Calculated properties

r2SCAN+rVV10 gives the Sb3Te2(01-15) surface (R-3m) a surface energy of 0.38 J/m2.
DFT (r2SCAN) gives La6Ge3N2 (I4/mmm) a free path beyond which half of the heat is carried at 300 K by the Boltzmann equation in r2SCAN of 4.6 nm and a share of the heat-carrying phonons' scattering that is by four-phonon collisions at 300 K by the Boltzmann equation in r2SCAN of 14.5 %.
r2SCAN's bands fitted to HSE06's (with spin-orbit coupling) predicts that zirconium tin oxide (ZrSnO3) (R-3) has a band gap of the bands used, in HSE06 with spin-orbit coupling of 2.80 eV.
DFT (r2SCAN) predicts that lanthanum bismuth nitride (La2BiN) (P4/nmm) has a transmittance of daylight through a film 10 nm thick of 39 %, a plasmonic quality −ε1/ε2 at 633 nm of 0.00, a reflectance at 633 nm of 36 % and a contrast of the reflectance between polarisations at 633 nm of 4 points.
hybrid DFT (HSE06) gives strontium lead oxide (SrPbO2) (P21/c) a computed least direct gap of 2.96 eV.
r2SCAN+rVV10 predicts that the Cu2SiTe2Se(101) surface (Cc) has a surface energy of 0.49 J/m2.
DFT (r2SCAN) gives Sm3Co6Sn5 intermetallic (Immm) (remark: 4f moments left out) a net magnetic moment of 0.00 μB/atom.
HSE06 with spin-orbit coupling where it matters, at 300 K predicts that HgAg2GeTe3S (Cm) has a density-of-states mass of the electrons in HSE06 of 0.15 mₑ.